N incorporated in place of trivalent Ge (bonded to three Ge) near the interface of the SiO₂/Ge(001) stack, 1.0 Å into the Ge from interface 2 by HSE06 (remark: one site in one model; not checked against measurements) => passivation reaction energy (negative if exothermic) exchanging atoms with N2 molecules and Ge (Fermi level at mid-gap of Ge) 1.09 eV
Ge dangling bond (backed by two Si and one Ge) with N in place of the Ge near the interface of SiO2 on relaxed Si0.75Ge0.25(001), 0.9 Å into the Si0.75Ge0.25 from interface 1 by HISS (remark: one site in one model; not checked against measurements) => passivation reaction energy (negative if exothermic) exchanging atoms with N2 molecules and Ge (Fermi level at mid-gap of Si0.75Ge0.25) -0.59 eV